Simulation summary

With binary-encounter-Bethe (BEB) theory on Hartree-Fock orbitals with an ωB97M-V threshold, we obtain for gaseous IrO (name: iridium monoxide) (remark: not checked against measurements; a ground state's spin is unsure) a total electron-impact ionization cross section at 10 eV of 0.0988 Å² and a total electron-impact ionization cross section at 12 eV of 0.514 Å².

With r2SCAN-D4/SMD//B3LYP-D4 with no outer waters, we obtain for the aqueous conversion of [As(C2O4)(OH)2]⁻ (seesaw, singlet, ligand bound by 2 carboxyl O) to [AsO(C2O4)]⁻ (trigonal pyramidal, singlet, ligand bound by 2 carboxyl O) (balanced by liquid water; ligand, in any protonation state: oxalate) (remark: not checked against measurements) a change in standard Gibbs free energy at 25 °C of 11.8 kJ mol⁻¹.

With r2SCAN+rVV10, we obtain for the removal of one surface atom as TiI(g) on I-covered (3.8 per nm²) rearranged C54-TiSi2(001), starting from the bare surface (lateral cell area of 1.57 nm²) (remark: not checked against measurements; a rebuilt layer, which a real surface needn't reach; an upper bound; r2SCAN+rVV10's magnetism here may be an artefact) a removal energy of the most easily removed site found, with surface species providing any ligands of 6.01 eV.

Calculations on a Zn_Zr center in monoclinic ZrO2 (charge -1, spin 1/2, about C1 symmetry, nucleus: O with 2 Zr at 2.08 to 2.13 Å and 1 O at 2.39 Å, with the most spin) with r2SCAN on HSE06 geometries (remark: this charge is never the stable one) yield a ¹⁷O quadrupole coupling constant of -12.0 MHz and a spin density integrated over the atom's Voronoi cell of 0.693 electrons.

With r²SCAN, we obtain for an O atom (bonded to 1 In, 1 Ga and 2 Zn; 2.90 Å from the defect) at an O vacancy holding one H (charge +1; as H on metal; the missing O was bonded to 1 Ga and 3 Zn; nearest metals Ga at 1.7 Å, Zn at 2.0 Å, Zn at 2.1 Å, Zn at 2.6 Å and Zn at 3.4 Å) in a-InGaZnO (In:Ga:Zn = 1:3:6) (remark: such values missed their lab check; a learned potential made the glass) an oxygen-17 quadrupolar coupling C_Q of -3.03 MHz and a quadrupolar asymmetry parameter ηQ of 0.37.

With B2GP-PLYP-D3(BJ)//ωB97X-D3(BJ), we obtain for the gas-phase dissociative electron attachment e⁻ + RhCp(vtms) → Rh(vtms) + Cp⁻ (vtms: vinyltrimethylsilane) (remark: not checked against measurements) a thermochemical threshold at 0 K of 2.07 eV.

With HSE06, we obtain for a single arsenic vacancy near the interface of fully strained Al0.25Ga0.75As on (001)-oriented GaAs (at a depth of 5.0 Å in the Al0.25Ga0.75As from interface 1, with 1 Al + 3 Ga as nearest neighbors) (remark: one site in one model; a metastable level; the defect moves or rebonds away from this site; includes a wider rearrangement of the stack; not converged with the cell's size; this method missed its lab check) an E(-2/-3) − EV, with EV of GaAs of 0.96 eV, a thermodynamic transition level (-2/-3), energy below the conduction band edge of GaAs of 0.29 eV, an E(-2/-3) − EV, with EV of Al0.25Ga0.75As of 1.10 eV and a thermodynamic transition level (-2/-3), energy below the conduction band edge of Al0.25Ga0.75As of 0.47 eV.

Calculations on the gas-phase dissociative ionization e⁻ + Cu(nacnac)(PF3) → Cu(PF3)⁺ + nacnac + 2 e⁻ (nacnac: N,N'-dimethyl-2,4-pentanediiminato) with ωB97M-V//ωB97X-D3(BJ) (remark: not checked against measurements) yield a thermochemical threshold at 0 K of 10.79 eV.

With G0W0@ωB97X-D3(BJ)//ωB97X-D3(BJ), we obtain for gaseous Cu(acac)(NMe3) (name: (acetylacetonato)(trimethylamine)copper) (remark: not checked against measurements) an EB of occupied level 13 (numbered from the HOMO, degenerate levels grouped) of 13.5 eV, an EB of occupied level 14 (numbered from the HOMO, degenerate levels grouped) of 13.8 eV, an EB of occupied level 15 (numbered from the HOMO, degenerate levels grouped) of 13.9 eV, an EB of occupied level 16 (numbered from the HOMO, degenerate levels grouped) of 14.5 eV, an EB of occupied level 17 (numbered from the HOMO, degenerate levels grouped) of 14.7 eV and an EB of occupied level 18 (numbered from the HOMO, degenerate levels grouped) of 15.3 eV.

With LDA, we obtain for perovskite CaTiO3 with 1 Cd for Ca in 8 formula units (stress-free, space group Pm, pseudocubic axes a ≤ b ≤ c) (remark: not checked against measurements; the perovskite cell's tilts and polarity may come from its cation order; the cell is polar, so this may be a frozen ferroelectric's response; includes local shifts around the defects) an ionic polarization calculated from formal charges of 7.5 μC/cm2.

With r2SCAN+rVV10, we obtain for the reaction PH2C(CH3)3(g) → PH2* + C(CH3)3* (dissociative adsorption) at neighbouring atoms of two dimers in one row (bare Si and bare Si) on hydrogen-passivated (2×1) reconstruction of the silicon (001) surface, outside the reaction site (2.36 nm² slab cell) a bond distance of the new P-Si bond in the product state of 2.29 Å and a bond distance of the new C-Si bond in the product state of 1.93 Å.

Calculations on an O atom (bonded to 3 In and 1 Zn; 3.09 Å from the defect) at an O vacancy holding two H (charge +2; as one H on metal and a hydroxyl; the missing O was bonded to 3 In; nearest metals In at 1.9 Å, In at 2.2 Å, In at 2.7 Å, In at 3.1 Å and In at 3.3 Å) in amorphous In-Zn-O with In:Zn = 5:1 with HSE06 on r2SCAN geometries (remark: such values missed their lab check; a learned potential made the glass) yield an oxygen-17 quadrupolar coupling C_Q of -1.39 MHz.

With rev-vdW-DF2 on r2SCAN+rVV10 geometries, we obtain for one H2 molecule in amorphous In2O3 (at one cell's bottleneck, in a ring of 3 In and 3 O atoms, centred 1.84 Å from the nearest atom of the undisturbed glass, closest contact H to O 1.87 Å) (remark: not checked against measurements; a learned potential made the glass; for the intact gas, which may also react with the glass; a lower path may be missing) an activation energy for permeation, from the gas phase to the top of the easiest path through the glass of 2.11 eV and a diffusion barrier (highest point on the lowest-barrier path through the glass, relative to the lowest-energy site) of 1.64 eV.

With HISS, we obtain for Cl on O's site in cubic Y2O3 in Ia-3 (net spin 0 μB at charge +1 and 1 μB at charge 0) (remark: the host also self-traps holes; such values missed their lab check) a vertical emission energy for radiative hole capture at charge state 0 of 4.19 eV.

Calculations on a Ga atom (bonded to 4 O; 2.42 Å from the defect) at an O vacancy holding two H (charge +2; as one H on metal and a hydroxyl; the missing O was bonded to 2 Ga and 2 Zn; nearest metals Ga at 1.9 Å, Zn at 1.9 Å, Ga at 2.4 Å, Zn at 2.5 Å and Zn at 3.3 Å) in amorphous Ga-Zn-O with Ga:Zn = 2:1 with r²SCAN (remark: such values missed their lab check; a learned potential made the glass) yield a C_Q(⁷¹Ga) of 22.2 MHz and a quadrupolar asymmetry parameter ηQ of 0.69.

Calculations on the reaction SiHCl3* → SiHCl2* + Cl* on Ni-terminated δ-Ni2Si(100) (axes b < a < c) precovered with 5.7 Cl per nm² (simulation cell of 1.05 nm² in the surface plane) with optB88-vdW//rev-vdW-DF2 (remark: the same calculation in rev-vdW-DF2 missed its lab check on clean surfaces' barriers; the barrier may be too high, as the path starts above the reactants' lowest state) yield a barrier height from the adsorbed reactant to the transition state of 0.86 eV, an Ea,app (from the gas-phase reactant) of -0.07 eV and a ΔETS relative to the clean surface (gas-phase reference for both) of 1.17 eV.

With r²SCAN, we obtain for a Cd_Si center in Ti5Si3 in P63/mcm, hexagonal an atomic magnetic moment of cadmium of 0 μB, a V_rel of 8.7 Å³, a shortest Cd-Ti interatomic distance of 2.66 Å and a shortest Cd-Si interatomic distance of 2.98 Å.

Calculations on polar orthorhombic (Pca21) Hf0.5Zr0.5O2 with La on 12.5% of the cation sites and compensating vacancies on 3.12% of the O sites (epitaxially strained to the (001) plane of the polar phase at 0% biaxial strain, in its own lowest-energy orientation, single Hf14Zr14La4O62 SQS) with HSE06 on r2SCAN+rVV10 geometries (remark: not checked against measurements) yield a calculated Eg (counting any defect levels) of 5.3 eV.

Calculations on a Si dangling bond (backed by two Si and one O) with Sb in place of the Si near the interface of HfO2/SiO2 on Si(001) (0.5 Å from the bottom SiO2/Si(001) interface (interface 4), on the Si side) with HISS (remark: one site in one model; not checked against measurements) yield a passivation reaction energy (negative if exothermic) exchanging atoms with rhombohedral Sb and Si (Fermi level at mid-gap of Si) of 0.03 eV.

Calculations on the V_N-Be_Ga complex in GaN (ground-state structure at each charge state q) with HSE06 (remark: not checked against measurements) yield a P_min (q = 0), lowest principal value of the elastic dipole tensor Pij (P > 0 for expansion) of -14.3 eV, a middle principal value of the elastic dipole tensor Pij at q = 0 (positive = expands the crystal) of -14.3 eV and an elastic dipole tensor, max. principal value (q = 0, > 0 for expansion) of -2.1 eV.

With DD-RSH-CAM, we obtain for a Ca_Dy center in Dy2O3 in Ia-3, cubic (at the 8a Wyckoff position with 6 O nearest neighbours, average distance 2.28 Å) (remark: the host's gap may be too wide; this method missed its lab check; 4f levels left out) a (-/+) level relative to the valence band maximum of 1.73 eV and a (-/+) level's depth below the conduction band minimum of 4.99 eV.

Calculations on the gas-phase dissociative electron attachment e⁻ + Hf(CF3)(NMe2)3 → Hf(CF3)(NMe2)2 + NMe2⁻ with PBE0-D3(BJ)//ωB97X-D3(BJ) (remark: not checked against measurements) yield a thermochemical threshold at 0 K of 3.81 eV.

With PBE0-D3(BJ) on r2SCAN+rVV10 geometries, we obtain for the reaction Sc-O + HF → Sc-F + H-O of one molecule with one Sc-O bond in Sc2O3 in the amorphous state (at one 2.06 Å bond chosen for a low-lying TS, where the attacked Sc has 6 O neighbors and the leaving O has 4 Sc, at 98°, 103° and 145° to the bond) (remark: a learned potential made the glass; the molecule falls apart with no barrier; the attacked bond doesn't fully break) a calculated supercell band gap at Γ in the product state of 5.94 eV.

Calculations on an O atom (bonded to 1 In and 2 Ga; 2.56 Å from the defect) at interstitial H (charge -1; as a hydroxyl; nearest metals Zn at 2.5 Å, Zn at 2.6 Å, In at 2.8 Å, Ga at 3.0 Å and In at 3.2 Å) in a-InGaZnO (In:Ga:Zn = 2:1:3) with HSE06 on r2SCAN geometries (remark: such values missed their lab check; a learned potential made the glass; it may ionize in a larger cell; metals trap two of the electrons, and in HSE06 such forms are almost never as stable as charge +1; includes a lasting rearrangement of the glass) yield an oxygen-17 quadrupolar coupling C_Q of 5.22 MHz.